First-principles data

Within r²SCAN+rVV10, a short-circuited Pd(111)/Hf0.5Zr0.5O2(001)/Pd(111) capacitor with a polar Pca2_1 film (8 cation planes thick, ordered alloy, fcc Pd strained to fit the film, abrupt single-domain model, polarization counted from cubic fluorite, at the interface that the polarization points toward) (remark: not checked against measurements; the electrode is strained by up to 5.4%) is found to have a number of contacts per unit area between film O and electrode Pd atoms of 7.6 per nm², a closest O(film)···Pd(electrode) contact of 2.22 Å, an average O(film)–Pd(electrode) contact distance of 2.24 Å, a number of contacts per unit area between film Zr and electrode Pd atoms of 15.1 per nm², a closest Zr(film)···Pd(electrode) contact of 2.75 Å and an average Zr(film)–Pd(electrode) contact distance of 3.05 Å.